freestanding (001)-oriented Hf₀.₅Zr₀.₅O₂ thin film 6 cation layers thick, cut from the ferroelectric orthorhombic Pca2_1 phase, polar axis c, Hf and Zr in alternate planes, 1×2 cell, with 1 × (F⁻ added on the positive face and O replaced by F on the negative face) per 53 Å² cell by r2SCAN+rVV10 (remark: not checked against measurements) => ΔE_vac (P+ surface minus P− surface) 0.39 eV